HSE06 ΔSCF on r2SCAN geometries gives Hg on Ge's site in diamond-cubic Ge (Fd-3m) (at the measured lattice, charge -2, atom: Ge with 3 Ge at 2.42 to 2.43 Å and 1 Hg at 2.50 Å, 2.5 Å from the defect) (remark: such values missed their lab check; one k-point can split like atoms by about 0.3 eV) a core-level Ge 2p binding-energy shift (relative to the perfect crystal) of -0.97 eV.